{"compound": "fcc Cu", "method": "DFT-PBEsol", "D(E) averaged from about 0.2 eV below to about 0.2 eV above EF [states/eV per atom]": 0.298, "⟨vF⟩ [10⁵ m/s]": 10.87, "intraband plasma frequency ωp (isotropic average) [eV]": 9.079, "directionally averaged resistivity–mean free path product [10⁻¹⁶ Ω m²]": 6.521, "observed": "plasma energy 9.3 eV (optical constants)"}
{"compound": "NbTa2Mo", "space_group": "Fm-3m", "method": "DFT-r2SCAN", "electronic mean free path at T = 300 K [nm]": 4.939}
{"compound": "GaBNP", "space_group": "Pmc21", "system": "-2.4% [100] uniaxial strain", "method": "vdW-DF3-opt1", "theoretical lowest direct band-gap energy E_dir [eV]": 0.476}
{"compound": "ordered Mg0.5Zn0.5SiSb1.5P0.5", "space_group": "P1", "system": "-0.8% [001] uniaxial strain", "method": "DFT-HSE06", "remark": "without LO-TO splitting", "highest Γ-point phonon frequency [cm-1]": 448}